| crystal | space group | system | method | remark | theoretical band gap [eV] |
|---|---|---|---|---|---|
| AmCl3 (americium trichloride) | No. 176 | - | r²SCAN | doubtful | 0.00 |
| Ta4W2Mo3 | No. 164 | - | PBEsol+DMFT | - | 0.00 |
| Zr27O49 | P3m1 | +1.6% biaxial strain in the (11-20) plane | HSE | - | 0.25 |
| CuNCO | No. 6 | - | r²SCAN50 | - | 5.31 |
| K6OSe2 | No. 164 | +4.5% shear, axes [1-100] and [0001] | HSE | - | 2.68 |
| SrMnGa | No. 129 | - | HSE | - | 0.00 |
| CF3I | No. 64 | at 1.5 gigapascals | HISS | - | 4.88 |
| TiPt2Se5Te | P3m1 | - | GGA-PBEsol | - | 0.00 |